First-principles data

rhombohedral rubidium lead fluoride (RbPbF3) (R3c, rhombohedral) by HSE06 with spin-orbit coupling -> HSE06 k-linear spin-splitting coefficient at the CBM 1.34 eV Å, overall uniaxial spin fraction at the conduction band minimum in HSE06 50 %, E_g^dir − E_g (HSE06+SOC) 0.04 eV, HSE06 overall share of valence-band-edge spins along a single axis 50 %, HSE06 VBM valley splitting 0.000 meV, proportion of Rashba-type spin texture at the CB edge calculated with HSE06 100 %